DFT results

orthorhombic ZrMgLa2Se6 [Pnnm], non-spin-polarized; r2SCAN meta-GGA; ΔEf -1.88 eV/atom
hexagonal Ta5Ti5N8 [P63/mmc]; r2SCAN meta-GGA; ΔEf -1.54 eV/atom
tetragonal Sc4As3 [P4/nmm]; r²SCAN+rVV10; ΔEf -1.40 eV/atom
rhombohedral Re2Ta2C3 [R-3m]; r2SCAN meta-GGA; ΔEf -0.22 eV/atom
orthorhombic Ti2Zn2O5 [Cmc21]; r²SCAN+U; ΔEf -2.54 eV/atom
cubic PbSr3Se4 [Pm-3m]; r²SCAN+rVV10; ΔEf -1.96 eV/atom
monoclinic CrGe4 [C2]; r2SCAN meta-GGA; ΔEf 0.26 eV/atom
rhombohedral BiAlV3 [R3m]; r²SCAN+rVV10; ΔEf -0.16 eV/atom
cubic V3TaSr4O12 [Im-3m]; r2SCAN meta-GGA; ΔEf -3.12 eV/atom
Zn3AlSb3 [Pmn21]; r²SCAN+rVV10; ΔEf -0.04 eV/atom
Ti5Te6 [C2/m]; r²SCAN+rVV10; ΔEf -0.82 eV/atom
orthorhombic WBaF8 [Pmma]; r2SCAN meta-GGA; ΔEf -3.29 eV/atom